First-principles data

Compound & Symmetry & System & Method & Remark & Result \\
\hline
electron-induced cleavage of a free IrH(CO)$_3$ molecule into neutral IrH(CO)$_2$, the CO⁺ fragment ion and 2 outgoing electrons & - & - & PBE0-D3(BJ)//ωB97X-D3(BJ) & not checked against measurements & thermodynamic threshold (T = 0 K) 16.09 eV \\
monoclinic HfO2 & P21/c & W on Hf's site, net spin 2 μB at charge -2 and 1 μB at charge -3, in a metastable form at charge -2 & HSE06 & one charge is never the lowest (negative U); the same atoms are lower as another defect; the carrier changes its orbital on the way; one vibration describes it poorly; such barriers missed their lab check, and real ones can be far lower & classical electron capture barrier at charge -2 from the configuration coordinate diagram 0.47 eV \\
cubic germanium & Fd$\bar{3}$m & Te_Ge at the (111) intrinsic stacking fault, charge state 0 & r²SCAN (VASP) & not checked against measurements; the reference site may not be converged; the charge may not stay on the guest; a lower structure may be missing & E$_{seg}$ at the site nearest the fault plane, negative for binding -0.376 eV; Δγ per 1% of sites (dilute random solution estimate) -14.7 mJ/m² \\
cubic ruthenium monoaluminide & Pm$\bar{3}$m & vacancy-mediated Fe diffusion, on the Ru sublattice, in a pair with one Ru vacancy & PBEsol on r²SCAN geometries & not checked against measurements & impurity–vacancy binding energy (positive if attractive) 0.05 eV \\
Cu$_2$O(100) with 5.6×10¹⁴ cm⁻² bridging OH (copper native oxide model) & - & reaction AlMe2(OiPr) → AlMe(OiPr)* + Me* (AlMe2(OiPr) = isopropoxodimethylaluminium), supercell area of 1.43 nm² & HSE06-D3(BJ)//r²SCAN+rVV10 & not checked against measurements & E(adsorbed products) − E(separated reactants), with the surface annealed -1.46 eV \\
a free-standing (111) film of 5 cation layers cut from monoclinic (P21/c) ZrO2 & - & with 4 × (O replaced by NH) on each face per 49 Å² cell & PBEsol on r²SCAN+rVV10 geometries & not checked against measurements & surface formation energy (mean of both faces, relative to the crystal and free NH3 and H2O at 0 K) 2.63 J m⁻²; energy with respect to the bulk monoclinic (P21/c) phase and isolated NH$_3$ and H$_2$O molecules at 0 K 811.7 meV per cation; surface functionalization energy per O replaced by NH (from the bare film, reactant NH$_3$, byproduct H$_2$O, negative if downhill) 1.040 eV \\
gas-phase ion-pair dissociation e⁻ + VBr$_4$ → VBr$_3$⁺ + Br⁻ + e⁻ & - & - & r²SCAN-D4//ωB97X-D3(BJ) & not checked against measurements & thermodynamic threshold (T = 0 K) 8.06 eV \\
layered hexagonal (held flat) Al0.67Sc0.33N with B on 16.7% of the cation sites & - & stress-free, one quasi-random Al24Sc16B8N48 cell & r²SCAN+rVV10 & not checked against measurements & unit-cell parameter a 3.292 Å; c-axis lattice constant 4.618 Å \\